First-principles data

According to PET-MAD-S 1.6 (machine-learned potential), a (11-20)-oriented SnAg6Sr2 surface in #164 (11.9 Å slab) has a specific surface energy of 0.74 J/m2.

At the mBEEF level, a (110) slab of Ni2PdFe2Mn (about 7 Å thick, with platinum in place of the outermost manganese) shows an E_vac − E_F of 4.78 eV.

According to PBE0, a neutral Li interstitial in AlCr2ScO6 in #146 (40-atom supercell) (remark: doubtful) has a calculated max. energy gap near E_F of 1.750 eV.

According to DFT-r2SCAN, a (101)-oriented Hf3Ge2 surface in #127 (6.5 Å slab) has a DOS within ~0.2 eV of E_F of 0.856 states/eV per atom.

At the PET-OMAD-S+D3(BJ) (machine-learned potential) level, wurtzite cadmium selenide in #186 shows a stiffness matrix element C44 of 11.34 GPa, a ν_H of 0.393, a longitudinal wave velocity of the polycrystalline aggregate of 3.544 km s⁻¹, a polycrystalline shear wave velocity of 1.490 km s⁻¹ and a Debye temperature (elastic) of 166.7 K. As measured, it has a C44 of 13.15 GPa (wurtzite, single crystal, 298 K, adiabatic), a Poisson's ratio of 0.37, a longitudinal speed of sound of 3.63 km/s, a transverse speed of sound of 1540 m/s, or 1.54 km/s (hexagonal, class 6mm, piezoelectrically stiffened shear mode v4D) and a Debye temperature of 181 K.

At the DFT-r2SCAN level, Bi incorporated on the Sn sublattice in Sn3Y2La3 in #193 (1-in-12 replacement) shows a length of lattice vector a of 9.324 angstrom, a cell length c of 6.820 angstrom, an average distance from the dopant site to its 11 nearest neighbors of 3.513 angstrom and a relative variation of the volume per atom of 0.107 %.

At the rev-vdW-DF2 level, a (100)-oriented RuMoV surface in #129 (7.5 Å slab) shows a DOS within ~0.2 eV of E_F of 0.996 states/eV per atom.

At the mBEEF level, a (0001)-oriented Mo4V surface in #166 (17.9 Å slab) shows an E_vac − E_F of 3.91 eV.